Simulation summary

U2CuNiP4 (space group P2_1/m), superlattice, 2/2 stacking
functional: DFT-HSE06
magnetic moment: 0.49 μB per atom

CrPt (space group P4/mmm)
functional: TM
magnetic moment: 0.48 μB per atom

BaEuCu2Se2F2 (space group P4mm), superlattice, 1/1 stacking
functional: DFT-HSE06
magnetic moment: 0.88 μB per atom

TiAg (space group Pmma)
functional: DFT-r2SCAN
magnetic moment: 0.65 μB per atom